Calculated properties

With r2SCAN molecular dynamics, we obtain for the recoil ejection of O from the surface of O/TiN(100) at a coverage of 16.8 atoms/nm² on the initially bare surface (single recoil event of 10.56 eV, O knocked outward at 0° to the surface normal, starting 3.24 Å below the highest atom, 2 O-Ti bonds to the substrate, 0.71 nm² supercell at 0 K) a kinetic energy of the O along the normal (at 4.87 fs) of 9.20 eV, a kinetic energy of the O along the normal (at 10.35 fs) of 6.43 eV, a kinetic energy of the O along the normal (at 15.91 fs) of 4.14 eV, a kinetic energy of the O along the normal (at 24.33 fs) of 2.56 eV, a kinetic energy of the O along the normal (at 34.95 fs) of 1.62 eV and a kinetic energy of the O along the normal (at 47.65 fs) of 1.20 eV.